Computed values

1. InGa2N2As (space group No. 156), neutral vacancy on the As sublattice (VAs), calculated in a cell of 24 atoms: r²SCAN mean outward shift of the defect site's first shell of neighbours -0.187 Å, largest shift of a host atom 0.268 Å
2. AgBiSTe (100) surface (space group No. 129), 9.4 Å thick: r²SCAN+SOC (remark: doubtful: it includes the strain energy of another functional's geometry) surface energy 0.07 J/m2
3. ordered Hf0.4Zr0.6C (100) surface (space group No. 12), 19.0 Å thick: SevenNet-0 (machine-learned potential) surface energy 3.45 J/m2
4. Mo5Al3 (001) surface (space group No. 140), 11.1 Å thick: PET-MAD-S 1.6 (machine-learned potential) surface energy 2.60 J/m2
5. SrMgAg5 (100) surface (space group No. 119), 10.8 Å thick: GGA-PBEsol work function 3.97 eV
6. La2NiSn4 (space group No. 38): GGA-PBEsol volume 25.3 Å³/atom
7. VPt7 (100) surface (space group No. 139), 7.8 Å thick: r²SCAN surface energy 2.18 J/m2
8. In4SbTe3 (space group I4/mmm), (100) surface, 12.3 Å film: SOGGA calculated band gap 0.00 eV
9. Ca4Ir2Rh2AlGa (space group C2): GGA-PBEsol bulk modulus 93 GPa
10. CdBeZnHgTe4 (space group I-4): r²SCAN bulk modulus 47 GPa
11. SrGaAlSe4 (space group P4/nbm), (101) surface, 9.6 Å film: BEEF-vdW (remark: doubtful: it includes the strain energy of another functional's geometry) surface energy 0.56 J/m2
12. Ba5Au2Ga (space group No. 140), neutral vacancy on the Ba sublattice (VBa) (8-fold site), relative to the pure elements, supercell of 32 atoms: GGA-PBEsol formation energy 1.14 eV
13. CuBiSF2 (space group Cmcm), (110) surface, 14.7 Å film: HSE06 electron affinity 3.05 eV
14. Ca6NiAs2 (10-10) surface (space group No. 189), 20.4 Å thick: HISS calculated band gap 0.00 eV
15. hexagonal cadmium selenide: HSE06 lattice constant a 4.348 Å, lattice constant c 7.088 Å; vs expt.: a = 6.05 Å
16. 1T-silicon ditelluride, Sb-for-Te substitution (SbTe), site fraction 1/36: PBEsol+D3(BJ) (remark: doubtful) density of states within about 0.4 eV of the Fermi level 0.439 states/eV per atom